First-principles data

[MACE-MPA-0 (machine-learned potential)] (101) In3 O2 Y6 surface [No. 139], 13.7 Å film: surface energy = 0.76 J/m2
[MACE-MPA-0 (machine-learned potential)] CaAuIn2 [Cmcm], (110) surface, 8.4 Å film: surface energy = 0.73 J/m2
[r2SCAN+D3(BJ)] P1 S2 Zr2 [No. 166], two-dimensional (2D) nanosheet, 2 layers: cleavage energy = 0.41 J/m2
[MVS] HgBiAs [P3m1], neutral Hg vacancy, 27-atom cell: density of states within about 0.4 eV of the Fermi level = 0.218 states/eV per atom